DFT results

[HSE06+SOC] stannite HgCu2SiTe4 (#121), holes: maximum PF/τ at 600 K with a Seebeck coefficient of at least 100 μV/K in magnitude = 16 ×10¹⁰ W/(m K² s), maximum PF/τ at 900 K with a Seebeck coefficient of at least 100 μV/K in magnitude = 37 ×10¹⁰ W/(m K² s)
[r2SCAN and r2SCAN+rVV10] K2S5 (#19): clamped-ion dielectric permittivity ε(∞) = 4.21, ionic permittivity = 2.68, index of refraction (n) = 2.05, double refraction = 0.133, sub-gap reflectivity R = 0.119, high-frequency polarizability α_∞ = 22.0 Å³ per formula unit